## SiH3SiH2* on Ru(0001) at an acac precoverage of 1.9 nm⁻², 1.59 nm² cell, acac: acetylacetonate
rev-vdW-DF2 results
remark: this method missed its lab check on clean surfaces; an adsorbate has partly split; an adsorbed state may be short-lived; the clean surface's cell may differ in width
change in E_ads with respect to the pristine surface (positive = less strongly bound): 0.51 eV

## Al(C2H5)3 on Cp-covered NiAl(110) (mixed Al/Ni termination, initially 1.8 Cp ligands per nm²), A = 1.64 nm²
RPBE//rev-vdW-DF2 results
remark: the same calculation in rev-vdW-DF2 missed its lab check on clean surfaces; the clean surface's cell may differ in width
change in E_ads with respect to the pristine surface (positive = less strongly bound): 0.37 eV

## Mo((CH3)3CN)2Cl2 adsorbed on Mo(110) precovered with 6.8 N per nm², A = 1.75 nm²
rev-vdW-DF2 results
remark: this method missed its lab check on clean surfaces; the surface itself rearranges; the layer rearranges into a higher form than its reference, and a lower one may exist; it may split as it lands; an adsorbed state may be short-lived
change in E_ads with respect to the pristine surface (positive = less strongly bound): 2.21 eV

## atomic H adsorbed on Ir(111) precovered with 1.9 (MeCp) per nm², A = 1.61 nm²
rev-vdW-DF2 results
remark: this method missed its lab check on clean surfaces; the clean surface's cell may differ in width
change in E_ads with respect to the pristine surface (positive = less strongly bound): 0.06 eV

## N(CH3)3 on AlCl-precovered Rh(111) (9.9 AlCl/nm²), A = 1.01 nm²
r²SCAN+rVV10//rev-vdW-DF2 results
remark: the same calculation in rev-vdW-DF2 missed its lab check on clean surfaces; the slab's lower magnetic state isn't used; it binds differently on the clean surface
change in E_ads with respect to the pristine surface (positive = less strongly bound): 1.19 eV

## SiH2Cl2 on Ni/Si-terminated NiSi(111) with preadsorbed acac (1.9 nm⁻²), 1.54 nm² cell, acac: acetylacetonate
optB88-vdW//rev-vdW-DF2 results
remark: the same calculation in rev-vdW-DF2 missed its lab check on clean surfaces; the clean surface's cell may differ in width; it binds differently on the clean surface
change in E_ads with respect to the pristine surface (positive = less strongly bound): 0.01 eV

## N(CH3)2 adsorbed on Si-terminated C54-TiSi2(111) precovered with 8.8 Si per nm², 1.82 nm² cell
RPBE//rev-vdW-DF2 results
remark: the same calculation in rev-vdW-DF2 missed its lab check on clean surfaces; the surface itself rearranges; the search may have missed a lower arrangement of the layer; the clean surface's cell may differ in width
change in E_ads with respect to the pristine surface (positive = less strongly bound): 0.17 eV

## atomic H adsorbed on Si-terminated CoSi2(111) precovered with 2.0 Co(Cp) per nm², 1.49 nm² cell
rev-vdW-DF2 results
remark: this method missed its lab check on clean surfaces; the clean surface's cell may differ in width
change in E_ads with respect to the pristine surface (positive = less strongly bound): 0.13 eV

## Al(C2H5)3 adsorbed on Al-terminated θ-CuAl2(001) precovered with 1.1 dmap per nm², 1.83 nm² cell, dmap: 1-dimethylamino-2-propoxide
optB88-vdW//rev-vdW-DF2 results
remark: the same calculation in rev-vdW-DF2 missed its lab check on clean surfaces; it may split as it lands; the clean surface's cell may differ in width
change in E_ads with respect to the pristine surface (positive = less strongly bound): -0.22 eV